First-principles data

| Compound | Space group | Case | Functional | Volume [A^3/atom] |
|---|---|---|---|---|
| Ta2NbIr | Fm-3m | - | mBEEF | 16 |
| LiBaScSb2 | I-4m2 | - | r2SCAN0 | 30 |
| NaSe | Cmce | - | GGA-PBEsol | 23 |
| RuRhP | F-43m | - | SevenNet-l3i5 (machine-learned potential) | 15 |
| CsRb2InCl6 | R3 | - | GGA-PBEsol | 35 |
| Mo4V2C3 | P31m | - | SCAN | 12 |
| La2CdO2 | I4/mmm | - | r2SCAN meta-GGA | 23 |
| EuIrCuZn | R3m | - | PBEsol+U | 20 |
| GeSi3 | I-42d | +3% uniaxial strain along [100] | GGA-PBEsol | 21 |
| Cu6In2N | Fm-3m | - | PET-OMat-S (machine-learned potential) | 14 |
| Hf2CrN | Immm | - | PET-OMat-S (machine-learned potential) | 15 |
| B2NAs | P-4m2 | +0.8% uniaxial strain along [001] | optPBE-vdW | 10 |